DFT results

[r²SCAN+rVV10] chromium selenide bromide, Sb-for-Se substitution in a sheet, 1 of 12 replaced (remark: doubtful): E_vac − E_VBM = 5.95 eV
[HISS] HgZnSe2 (space group Cm), (010) surface, 8.3 Å film: E_vac − E_VBM = 6.36 eV
[HSE12s+SOC] (100)-oriented KTlSe2 surface (space group I4/mcm), t_film = 12.0 Å: E_vac − E_VBM = 6.15 eV
[DFT-PBEsol] (100)-oriented CdZn2O3 surface (space group I-4m2), t_film = 5.0 Å: E_vac − E_VBM = 5.60 eV
[r²SCAN+SOC] (11-20)-oriented In2Al2N3P surface (space group P3m1), t_film = 6.8 Å: E_vac − E_VBM = 5.06 eV
[LAK] AsP5, sheet (remark: doubtful): E_vac − E_VBM = 5.40 eV
[DFT-HSE06] (101)-oriented TlAlPo2 surface (space group I4/mcm), t_film = 5.4 Å: E_vac − E_VBM = 4.94 eV
[DFT-r2SCAN] PdTeO3 (space group P21/m), sheet, thickness 1 layer: E_vac − E_VBM = 4.76 eV
[vdW-DF3-opt1] (001)-oriented bismuth oxyselenide surface (space group C2/c), t_film = 11.5 Å: E_vac − E_VBM = 6.23 eV [observed: Bi2O2Se (I4/mmm): ionisation energy = 5.1 eV (n-type, valence band level)]
[DFT-PBEsol] (11-20)-oriented KIrS2 surface (space group P-3m1), t_film = 11.0 Å: E_vac − E_VBM = 3.41 eV
[SCAN] (110)-oriented Cs2In2As2O surface (space group C2/m), t_film = 12.1 Å: E_vac − E_VBM = 3.40 eV
[DFT (LDA)] silicon diselenide (space group P-4m2), sheet, 2 layers thick: E_vac − E_VBM = 4.61 eV